DFT results

- Ga2SiS (I-42d): DFT (PBEsol) incompressibility 67 GPa
- calcium yttrium sulfide CaYS2 (P4/mmm): PET-OMAD-S (machine-learned potential) incompressibility 79 GPa
- Zr4InGeN2 (P-6m2): PET-OMat-S (machine-learned potential) incompressibility 135 GPa
- Ba4SbI4Cl (Immm): DFT (PBEsol) incompressibility 20 GPa
- LiTlGeF6 (P312): DFT (PBEsol) incompressibility 30 GPa
- calcium palladium fluoride CaPdF6 (Fm-3m): DFT (PBEsol) incompressibility 61 GPa
- Ag2Ni3In intermetallic (R-3m): PET-OMat-S (machine-learned potential) incompressibility 116 GPa
- Y2SnS4 (C2/m): DFT (PBEsol) incompressibility 51 GPa
- SbP3O4F4 (P1): HSE06+D3(BJ) incompressibility 15 GPa
- molybdenum iridium germanide MoIrGe (F-43m): PET-MAD-S 1.6 (machine-learned potential) incompressibility 167 GPa
- In2Ga2S5Se (C2): MACE-MPA-0 (machine-learned potential) incompressibility 74 GPa
- Sr2CaAg3 (P4/mmm): DFT (PBEsol) incompressibility 35 GPa
- SnGe3C8 (P3m1): PET-MAD-S 1.6 (machine-learned potential) incompressibility 194 GPa
- tantalum niobium cobalt silicide TaNbCo2Si2 (P-4m2): DFT (PBEsol) incompressibility 214 GPa
- RbNa2AgSO (Pmn21): HSE06 hybrid DFT incompressibility 25 GPa
- Cr3W5 intermetallic (Im-3m): HSE06 hybrid DFT incompressibility 311 GPa
- LiCdSeI (R3m): DFT (PBEsol) incompressibility 30 GPa
- InGa4P2As3 (I-4m2): MACE-MPA-0 (machine-learned potential) incompressibility 67 GPa
- VCo2Zn intermetallic (P4/mmm): PET-OMat-S (machine-learned potential) (remark: doubtful: the cell is unstable against strain in DFT) incompressibility 170 GPa
- InAl2P2Sb (I-4m2): DFT (PBEsol) incompressibility 67 GPa
- InGa3As2Sb2 (R3m): PET-OMat-S (machine-learned potential) incompressibility 46 GPa
- GaGe2Sb (I-42d): DFT (PBEsol) incompressibility 56 GPa
- Ca2AsN3 (Cmc21): PET-OMat-S (machine-learned potential) incompressibility 99 GPa
- silver tantalum niobium oxide Ag2TaNb5O16 (P1): DFT (PBEsol) incompressibility 129 GPa